| Formula | System | Theory | Remark | Shift of the vacuum level from the unmodified surface (against the potential deep in the slab) [eV] |
|---|---|---|---|---|
| bare tetragonal SrTiO₃(001), TiO₂-ended, after 5.0 O per nm² were each replaced by 2 F | 1.21 nm² cell | rev-vdW-DF2//r2SCAN+rVV10 | a rebuilt layer, which a real surface needn't reach; the slab may be too thin | 0.59 |
| reconstructed, F-bearing fluorinated monoclinic HfO₂(-111) surface with 4.6 HF adsorbed per nm² | 1.31 nm² cell | RPBE//r2SCAN+rVV10 | a rebuilt layer, which a real surface needn't reach | -1.05 |
| a rearranged form of α-cristobalite SiO2(101) with NH2, after adsorbing 4.9 HF per nm² | 1.63 nm² cell | rev-vdW-DF2//r2SCAN+rVV10 | the surface is metastable, as it has a lower form | -0.04 |
| diamond(100)-(2×1), with one H on each dimer atom, after adsorbing 15.8 O per nm² | 1.01 nm² cell | RPBE//r2SCAN+rVV10 | r2SCAN+rVV10 missed its lab check on level shifts | 2.07 |
| bare 2×2-reconstructed Si(111) containing adatoms and rest atoms, following chlorine adsorption to 5.2 × 10¹⁴ cm⁻² | 1.53 nm² cell | RPBE//r2SCAN+rVV10 | a rebuilt layer, which a real surface needn't reach; r2SCAN+rVV10 missed its lab check on level shifts | 0.65 |
| initially bare rutile SnO2(110), after replacing 3.1 O per nm² by 2 Br each | 1.29 nm² cell | r2SCAN+rVV10 | sensitive to the slab's thickness | 0.04 |
| Ge(110)–H (one H per surface Ge) after uptake of 8.8 O per nm² | 1.36 nm² cell | HSE06//r2SCAN+rVV10 | r2SCAN+rVV10 missed its lab check on level shifts | 1.55 |
| F-modified m-ZrO₂(001) with 7.5 nm⁻² bridge-bonded F, after 2:1 F-for-O substitution of 3.7 O nm⁻² | 1.07 nm² cell | HSE06//r2SCAN+rVV10 | - | 1.40 |